Q: What does r²SCAN+rVV10 give for antipolar orthorhombic (Pbca) HfO2 with Al on 12.5% of the cation sites, Ce on 6.25% of the cation sites and compensating vacancies on 3.12% of the O sites (stress-free, one quasi-random Hf26Al4Ce2O62 cell)?
A: The effective coordination number (ECN) of Al is 5.0, the average bond distance of Al to its bonded neighbors is 1.891 Å, the effective coordination number (ECN) of Hf is 6.7, the average bond distance of Hf to its bonded neighbors is 2.128 Å, the effective coordination number (ECN) of Ce is 6.8 and the average bond distance of Ce to its bonded neighbors is 2.305 Å.

Task: estimate the PBE0-D3(BJ)//ωB97X-D3(BJ) result for Br⁻ formation from gas-phase NiBr by electron attachment with loss of atomic Ni (remark: not checked against measurements).
Answer: 0 K thermochemical limit for the reaction 0.05 eV

Task: estimate the HSE06 result for diffusion of interstitial Al in zinc-blende GaP (path: the lowest for long-range travel, charge +1) (remark: a rival form or path lies close; not checked against measurements).
Answer: minimum eigenvalue of ΔP_ij = P_ij(saddle) − ⟨P_ij(ground state)⟩, averaged over orientations, P being the elastic dipole tensor (positive for expansion) -2.4 eV, intermediate principal value of the saddle-point elastic dipole tensor relative to the orientation-averaged ground state (positive = expansive) -2.4 eV and max. principal value of the migration dipole tensor, transition state minus orientational average of the ground state (> 0 for expansion) 8.4 eV

Task: estimate the RPBE at r²SCAN's lattice result for the Sr_Hf–H_i pair in ordered Hf0.5Zr0.5O2 [Pc] (polar orthorhombic polymorph, Hf/Zr ordered in alternate (001) layers, net charge -1, local symmetry C1).
Answer: H-O bond distance at the defect site 0.977 Å and H...O separation between the hydrogen of the defect and the closest acceptor it points towards 1.929 Å